First-principles data

## melt-quenched amorphous InGaZnO<sub>4</sub> (quench rate 3 K/ps), In atom (bonded to 5 O; to 6 O without the defect; 2.40 Å from the defect) at an O vacancy (charge +2; the missing O was bonded to 2 In, 1 Ga and 1 Zn; nearest metals In at 2.3 Å, Zn at 2.4 Å, In at 2.4 Å, Ga at 2.7 Å and Zn at 3.2 Å)
LAK on r²SCAN geometries results
remark: such values missed their lab check, which had only other elements; a learned potential made the glass
quadrupole coupling C_Q of ¹¹⁵In: -140 MHz